Task: estimate the HSE06 hybrid DFT result for Fe4Ag5 (space group I4/mmm) (remark: doubtful: it relaxed to a cell whose proportions differ from the given one's by over 8%).
Answer: net moment 1.43 μB/atom

Q: What does HSE06 hybrid DFT give for CoPt2NiSi2 (space group R3m)?
A: The density of states within about 0.2 eV of the Fermi level is 0.208 states/eV per atom, the shear modulus (Hill average) is 74.76 GPa, the Young's modulus (Hill average) is 200.5 GPa, the elastic constant C11 is 338.6 GPa, the elastic constant C12 is 183.6 GPa and the elastic constant C13 is 176.2 GPa.

Task: estimate the DFT (PBEsol) result for ScIn5N6 (space group P3m1) (remark: doubtful: the gap is so narrow that the bands may be inverted).
Answer: mean electron mass 0.07 m_e

Q: What does r2SCAN meta-GGA give for Ba2CuAu (space group No. 160)?
A: The density of states within about 0.2 eV of the Fermi level is 0.690 states/eV per atom, the mean Fermi velocity is 3.609 10⁵ m/s, the Drude plasma energy (mean over directions) is 2.361 eV, the Drude plasma energy (in the basal plane) is 2.286 eV, the Drude plasma energy (along c) is 2.504 eV and the resistivity times mean free path, ρλ (mean over directions) is 47.88 10⁻¹⁶ Ω m².

Task: estimate the r2SCAN meta-GGA result for MgPb2SSe2 (space group No. 36).
Answer: density 6.276 g/cm³, mean distance to the nearest neighbour 2.627 Å, lattice constant a 17.23 Å, lattice constant b 6.224 Å, lattice constant c 6.205 Å and mean distance from the Pb site to its 4 nearest neighbours 2.987 Å

Task: estimate the HSE06 hybrid DFT result for zinc blende beryllium monosulfide (space group No. 216) (uniaxial strain ∥ [110]: +1%).
Answer: theoretical smallest direct gap 6.821 eV

Q: What does r²SCAN-L give for ordered Zr1.5Ti1.5Te2 (space group No. 38) (uniaxial strain ∥ [100]: -1%)?
A: The theoretical band gap is 0.00 eV.

Task: estimate the r2SCAN meta-GGA result for monoclinic nickel diphosphide (-1.5% (010) biaxial strain).
Answer: lowest optical phonon at the zone centre (negative if imaginary) 118.8 cm⁻¹, mean lattice thermal conductivity at 300 K 44.59 W/(m K) and mean lattice thermal conductivity at 300 K with a single isotope of each element 46.53 W/(m K)

Task: estimate the PET-OMat-S (machine-learned potential) result for ordered K0.5Na0.5ZnAs (space group No. 164).
Answer: elastic constant C44 12.38 GPa, Poisson's ratio (Hill average) 0.210, longitudinal speed of sound in a polycrystal 4.054 km/s, transverse speed of sound in a polycrystal 2.458 km/s and elastic Debye temperature 276.3 K

Q: What does TASK give for MgSc2N (space group No. 194)?
A: The density of states within about 0.2 eV of the Fermi level is 0.827 states/eV per atom.

Task: estimate the HSE06 hybrid DFT result for WRu3In2 (space group No. 123).
Answer: density of states within about 0.2 eV of the Fermi level 0.378 states/eV per atom

Q: What does HSE12s give for CoAg2Cu (space group P4/mmm)?
A: The density of states within about 0.2 eV of the Fermi level is 0.293 states/eV per atom, the spin polarisation near the Fermi level is -16.89 % and the largest spin moment on one atom is 2.665 μB.

Task: estimate the rSCAN result for SrNiBr6 (space group No. 166) (remark: doubtful: it includes the strain energy of another functional's geometry).
Answer: energy of formation -1.14 eV/atom

Task: estimate the evGW@r²SCAN result for ordered Sr0.25Ca0.75F2 (space group No. 221).
Answer: theoretical band gap 11.86 eV

Q: What does HSE06 hybrid DFT give for CdBeSeTe (space group No. 25)?
A: The theoretical smallest direct gap is 1.848 eV.

Q: What does sX-LDA give for cubic BaFeO3 (space group No. 221) (under 3 GPa pressure)?
A: The largest spin moment on one atom is 4.424 μB.